At the r²SCAN level, Ag2BeGeS4 [I-4] shows a bulk modulus B of 71 GPa.
At the r2SCAN+rVV10 level, BiCrO3 [C2/c] shows an elongation of the Wulff shape of 1.04, a particle flatness (Wulff model) of 1.01, an area fraction of the dominant facet family in the Wulff shape of 43 %, an area-averaged γ of the equilibrium crystal shape (ECS) of 1.32 J/m², a formation energy at a particle size of 5 nm of -1.782 eV/atom and an equilibrium crystal shape (ECS) sphericity Ψ of 0.91.